Computed values

We ran LAK ΔSCF on r2SCAN geometries on an In atom (with a share of the trapped electrons; neighbours O at 2.12, 2.13, 2.13 and 2.51 Å; nearest metal Ga at 2.53 Å; 3.01 Å from the defect) at interstitial H (charge -1; as a hydroxyl; nearest metals Ga at 2.2 Å, Ga at 2.4 Å, In at 2.7 Å, In at 3.0 Å and Ga at 3.2 Å) in amorphous In-Ga-O with In:Ga = 1:5 (remark: not checked against measurements; a learned potential made the glass; metals trap two of the electrons, and in HSE06 such forms are almost never as stable as charge +1; includes a lasting rearrangement of the glass; without the cell's charged background, about 0.2 eV higher per unit of positive charge) and found that its In 3d chemical shift in binding energy, referenced to the average of all In sites in the defect-free film is -0.08 eV. When the Al_Ti defect in anatase titania [I4₁/amd, tetragonal] (total spin moment of 2 μB in the +1 charge state and 1 μB in the 0 charge state) is calculated with HISS (remark: the same atoms are lower as another defect; the carrier changes its orbital on the way; the host also self-traps holes; such barriers missed their lab check, and real ones can be far lower), the Marcus barrier for hole capture in charge state 0 is 0.02 eV. When an In atom (with a share of the trapped electrons; neighbours O at 2.15, 2.23, 2.23 and 2.38 Å; nearest metal Ga at 2.70 Å; 1.59 Å from the defect) at an O vacancy with one H 2.5 Å away (charge -1; as H on metal; the missing O was bonded to 2 In, 1 Ga and 1 Zn; the metals nearest to the vacant site are In at 1.6 Å, Ga at 1.7 Å, Zn at 2.3 Å, In at 2.6 Å and In at 3.5 Å) in In-Ga-Zn oxide (amorphous, 2:3:1 metal atomic ratio) is calculated with DFT-r2SCAN (remark: not checked against measurements; a learned potential made the glass; metals trap two of the electrons, and in HSE06 such forms are almost never as stable as charge +1; without the cell's charged background, about 0.2 eV higher per unit of positive charge; with the core hole its sign may differ), the initial-state In 1s core-level shift (CLS) from the mean In binding energy in the defect-free film is 0.41 eV and the initial-state In 1s core-level binding energy shift relative to the same atom in the defect-free structure is 0.25 eV. We ran harmonic transition-state theory on rev-vdW-DF2 on the reaction NiCp(NO)* → Ni(Cp)* + NO* on Si-terminated NiSi2(111) precovered with 5.2 CH3 per nm² (lateral cell area: 1.15 nm²) (remark: this method missed its lab check on clean surfaces' barriers; may be too fast, as any rise to the separated fragments isn't counted) and found that its lg(k_fwd/s⁻¹) at 200 °C is 7.8, its lg(k_fwd/s⁻¹) at 300 °C is 8.8, its lg(k_fwd/s⁻¹) at 400 °C is 9.6 and its log10 of the reactive sticking probability at 300 °C, assuming no blocking by the layer is -0.5. We ran HSE06-D3(BJ)//r2SCAN+rVV10 on the etch step (*Ge)3GeBr + H(g) → (*Ge)2GeHBr + *Ge• (H• breaking the Ge-Ge back bond) on bromine-terminated germanium (111) with one Ge-Br bond per top-layer atom (1.25 nm² slab model) (remark: its k-points omit Γ, so the gap may be too wide; the saddle may be that of another motion) and found that its computed HOMO–LUMO gap of the thin slab at the transition state, including surface states is 1.57 eV. We ran HSE06 on r2SCAN geometries on a Ga atom (bonded to 4 O at 1.80 to 1.88 Å) in In-Ga-Zn oxide (amorphous, 1:1:2 metal atomic ratio) (pristine, quenched model 8) (remark: such values missed their lab check; a learned potential made the glass) and found that its ⁷¹Ga C_Q is -12.3 MHz. We ran LC-ωPBE-D3(BJ)/SMD//B3LYP-D4 on the aqueous Sc(OH)₂(H₂O)-OSc(OH)₂(H₂O) + H₂O₂ reaction (Sc–O cleaved, etchant O–O bond preserved, Sc₂O₃ cluster model) (3 additional explicit water molecules, 1 M etchant, pathway in which the metal first binds the incoming group) (remark: this method missed its lab check; includes the metal's uptake of water; the metal may hold too few waters; forms with a further bridge, which can be much lower, were left out) and found that its Gibbs energy change ΔG for forming the prereaction complex from the separated reactants at 25 °C is -61.1 kJ/mol, its ΔG of TS1 for Sc-O bond formation at 25 °C with respect to the separate reactants is -41.8 kJ/mol, its free energy of intermediate 1 (bond not yet cleaved, new ligand other than water bound to the metal) at 25 °C with respect to the separated reactants is -64.9 kJ/mol, its ΔG(IM2) relative to isolated reactants (bond unbroken, new metal-bound group other than H₂O, T = 25 °C) is -75.2 kJ/mol, its Gibbs energy ΔG of the Sc–O bond-breaking transition state TS3 at 25 °C referenced to infinitely separated reactants is -34.1 kJ/mol and its Gibbs free energy change from the separated reactants to the product complex at 25 °C is -51.2 kJ/mol. We ran DD-PBE0 on HSE06 geometries on a nearest-neighbor Ca_Al–F_O pair in α-aluminium oxide (charge +1, spin 1/2, about C1 symmetry, nucleus: Al with 6 O at 1.83 to 1.98 Å, 3.28 Å from the atom with the most spin) (remark: the isotropic part lacks core polarization) and found that its ²⁷Al isotropic hyperfine coupling constant is -10.9 MHz and its b(²⁷Al) = (A_∥ − A_iso)/2 is 0.90 MHz. We ran harmonic transition-state theory on rev-vdW-DF2 on RhCl(PF₃)₂* dissociation into RhCl(PF₃)* and PF₃* on Rh(211) with 7.9 preadsorbed CH₃ per nm² (lateral cell area: 1.78 nm²) (remark: this method missed its lab check on clean surfaces' barriers; the layer rearranges into a higher form than its reference, and a lower one may exist; a pose with a barely broken bond is lower; an adsorbed state may be short-lived; the search may have missed a lower arrangement of the layer; only an estimate, as no saddle converged; may be too fast, as any rise to the separated fragments isn't counted) and found that its lg(k_fwd/s⁻¹) at 200 °C is 11.5, its lg(k_fwd/s⁻¹) at 300 °C is 11.8 and its lg(k_fwd/s⁻¹) at 400 °C is 11.9. We ran PBEsol on r2SCAN geometries on the Hf_Ru defect in ruthenium monosilicide (RuSi) [Pm3̄m, cubic] (element-rich limits at μ_i = μ_i(pure element) or where a vacancy formation energy reaches zero, other compounds neglected) (remark: not checked against measurements; may not be converged with the cell's size) and found that its defect formation energy of dissolved Hf, Ru-rich chemical potentials, bulk Hf reference is 1.80 eV and its defect formation energy of dissolved Hf, Si-rich chemical potentials, bulk Hf reference is 0.88 eV. When a Zn atom (neighbours O at 1.93, 1.95 and 1.96 Å; H at 1.73 Å; nearest metal Zn at 3.00 Å; 1.73 Å from the defect) at an O vacancy holding one H (charge -1; as H on metal; the missing O was bonded to 2 In and 2 Zn; nearest metals Zn at 2.0 Å, In at 2.0 Å, Zn at 2.2 Å, In at 2.4 Å and Zn at 3.1 Å) in In-Ga-Zn oxide (amorphous, 5:1:6 metal atomic ratio) is calculated with r2SCAN ΔSCF (remark: not checked against measurements; a learned potential made the glass; it may ionize in a larger cell; metals trap two of the electrons, and in HSE06 such forms are almost never as stable as charge +1; without the cell's charged background, about 0.2 eV higher per unit of positive charge), the Zn 2p chemical shift in binding energy, referenced to the average of all Zn sites in the defect-free film is 0.06 eV. When a nearest-neighbor Al_Hf–V_O pair in ferroelectric orthorhombic hafnium dioxide (charge 0, spin 1/2, on the O site with 4 Hf at a mean 2.18 Å, about C1 symmetry, nucleus: Hf with 6 O at 2.03 to 2.25 Å, 3.42 Å from the atom with the most spin) is calculated with r2SCAN on HSE06 geometries (remark: hardly checked against measurements for such a metal; the electron may be partly the host's own; the orbital term is left out, and may be large; the isotropic part lacks core polarization), the ¹⁷⁷Hf isotropic hyperfine parameter a_iso is 22.1 MHz and the ¹⁷⁷Hf anisotropic hyperfine parameter b (A∥ = a + 2b) is 6.75 MHz. We ran RPBE on boundary diffusion of Cu along the commensurate (coincidence) Rh(111)/3C-SiC(111) interface, Si termination (surface cell ratio 4:3, misorientation 30°, ε1 = 0.7% and ε2 = 0.7% in SiC) (remark: the same calculation in r2SCAN missed its lab check; an idealized interface; may depend on the cell's width) and found that its segregation energy relative to the most stable site in bulk Rh (negative = favourable) is -0.22 eV. We ran DFT-HSE06 on the K_Ga defect in CuAu-ordered Ga₀.₅Al₀.₅As (alloy with an ordered atomic arrangement) (remark: this charge state isn't settled) and found that its r_min(K–As), charge state q = -2 is 2.90 Å and its potassium displacement from the lattice site in the -2 charge state is 0.86 Å. When HCl dissociation (HCl* → Cl* + H*) on Al/Co-terminated CoAl(110) carrying 7.7 preadsorbed Cl per square nanometre (lateral cell area: 0.91 nm²) is calculated with r2SCAN+rVV10//rev-vdW-DF2 (remark: not checked against measurements; the slab's lower magnetic state isn't used), the reaction energy with each species adsorbed separately is -1.36 eV. When C on O's site next to Y on Zr's site in monoclinic ZrO2 [P21/c] (charge +2, spin 1/2, on the O site with 3 Zr at a mean 2.09 Å, about C1 symmetry, nucleus: Zr with 6 O at 2.07 to 2.24 Å and 1 C at 2.31 Å, 2.31 Å from the atom with the most spin) is calculated with r2SCAN on HSE06 geometries (remark: the isotropic part lacks core polarization; in a test radical the isotropic part was over 25% off the all-electron value), the axial hyperfine parameter b of ⁹¹Zr (defined by A∥ = a + 2b) is -11.9 MHz. We ran PBE0-D3(BJ)//ωB97X-D3(BJ) on gaseous BH2(AsH3) (name: (arsine)dihydridoboron) (remark: not checked against measurements; the neutral has a lower form; this method's vertical and adiabatic electronic energies are in an impossible order, so at least one is poor) and found that its adiabatic electron affinity (rearranged anion) is 3.35 eV. We ran DFT-HSE06 on interstitial Ag in rhombohedral Bi2Te3 [R-3m] and found that its r_min(Ag–Te), charge state q = +1 is 2.95 Å. When the P_Al defect in ordered AlSb₀.₇₅As₀.₂₅ [P4̄3m, cubic] (alloy with an ordered atomic arrangement) is calculated with DD-RSH-CAM, the luminescence band width at 300 K for capture of an electron by the defect with charge +1 is 0.22 eV. When the reaction RuCl4(g) + 2 [Al(CH3)2Cl]2(g) → Ru(s) + 4 Al(CH3)Cl2(g) + 4 CH3(g) is calculated with rev-vdW-DF2 (remark: this method missed its lab check, putting depositions too far uphill), the ΔE_rxn (electronic) is 3.77 eV, the Δ_rG at 200 °C, p_i = 1 bar for every gas is -0.38 eV, the Δ_rG at 300 °C, p_i = 1 bar for every gas is -1.14 eV and the Δ_rG at 400 °C, p_i = 1 bar for every gas is -1.90 eV. When a nearest-neighbor Be_B–C_N pair in boron nitride (BN) [F4̄3m, cubic] (charge -1, spin 1/2, about C3v symmetry, nucleus: B with 4 N at 1.55 to 1.57 Å, 3.83 Å from the atom with the most spin, mean of 3 alike) is calculated with r2SCAN on HSE06 geometries (remark: in a test radical the isotropic part was over 25% off the all-electron value), the isotropic component of the boron-11 hyperfine interaction is 3.62 MHz and the ¹¹B anisotropic hyperfine constant b (A∥ = a + 2b) is 1.06 MHz. When Ca on Ga's site next to In on Ga's site in beta-Ga2O3 [C2/m] (charge 0, spin 1/2, on the Ga site with 6 O at a mean 2.00 Å and the Ga site with 6 O at a mean 2.00 Å, about C1 symmetry, nucleus: O with 3 Ga at 1.86 to 1.95 Å, 2.76 Å from the atom with the most spin) is calculated with DFT-HSE06, the ¹⁷O A_iso is -8.17 MHz, the electron–nuclear dipolar coupling constant T for ¹⁷O (A∥ = A_iso + 2T) is -7.42 MHz, the ¹⁷O nuclear quadrupole coupling e²Qq/h is 6.64 MHz, the electric field gradient asymmetry parameter is 0.15, the ∫(ρ↑ − ρ↓) dV over the atom's Voronoi cell is 0.040 electrons and the local s-channel spin population (PAW-sphere projection) is 0.001 electrons. When the etch step (*O)3SiF + HF(g) + H2O(g) → (*O)2SiF2 + *OH + H2O(g) (HF breaking the Si-O back bond, with H2O as the proton's relay) on SiO₂ (amorphous, free surface OH: 1.4 nm⁻²) (attack on the 1.65 Å bond of the Si with pre-reaction bonds to F (1.58 Å) and O (1.63, 1.63, 1.65 Å), in a cell of 1.45 nm²) is calculated with HSE06-D3(BJ)//r2SCAN+rVV10 (remark: not checked against measurements; one patch of a glass that a learned potential made; one site of one small amorphous model; other bonds change too; the surface is metastable, as it has a lower form), the E(separated products) − E(separated reactants) is -2.00 eV, the reaction energy from separated reactants to adsorbed products is -2.48 eV and the E_des of the gaseous product is 0.48 eV. When a nearest-neighbor Ag_Zn–Na_Zn pair in wurtzite zinc(II) oxide [P6₃mc, hexagonal] (charge 0, spin 1, about Cs symmetry, nucleus: Zn with 4 O at 1.95 to 2.01 Å, 3.25 Å from the atom with the most spin, mean of 2 alike) is calculated with DFT-HSE06 (remark: the isotropic part lacks core polarization), the zinc-67 hyperfine interaction along the principal axis of weakest coupling is -4.92 MHz, the ⁶⁷Zn principal hyperfine coupling constant (intermediate in magnitude) is -5.43 MHz and the largest-magnitude principal value of the ⁶⁷Zn hyperfine tensor is -7.18 MHz.